Calculated properties

PBEsol ΔSCF on r2SCAN geometries run on α-quartz GeO2, H–vacancy defect pair (H_i–V_Ge), charge -3, atom: Ge with 5 O at 1.78 to 1.92 Å and 1 Ge at 2.69 Å, 1.9 Å from the defect (remark: such values missed their lab check; an unsure alignment) finished: Ge 2p core-level shift relative to the perfect crystal = -2.03 eV
PBEsol ΔSCF on r2SCAN geometries run on cubic Y2O3 (Ia-3), Ge on Y's site next to Ge on Y's site, charge 0, on the Y site with 6 O at 2.25 to 2.33 Å and the Y site with 6 O at 2.28 Å, atom: Ge with 3 O at 1.91 to 2.04 Å, part of the defect (remark: such values missed their lab check) finished: Ge 2p BE shift referenced to the germanium-on-yttrium defect with charge +1 = -1.61 eV
HSE06 ΔSCF on r2SCAN geometries run on diamond-cubic Ge (No. 227), O–Ga defect pair (O_i–Ga_Ge), at the measured lattice, charge -1, atom: Ge with 1 O at 1.81 Å, 1 Ga at 2.41 Å and 2 Ge at 2.42 Å, 1.8 Å from the defect (remark: such values missed their lab check; one k-point can split like atoms by about 0.3 eV; it made Ge-O's shifts about four times too small) finished: Ge 2p core-level shift relative to the perfect crystal = -0.36 eV
HSE06 ΔSCF on r2SCAN geometries run on monoclinic ZrO2 (P21/c), Ge on Zr's site next to N on O's site, charge +3, on the O site with 3 Zr at 2.05 to 2.16 Å, atom: Ge with 4 O at 1.82 to 1.90 Å and 1 N at 1.89 Å, part of the defect (remark: such values missed their lab check) finished: Ge 2p BE shift referenced to the germanium-on-zirconium defect with charge 0 = 0.70 eV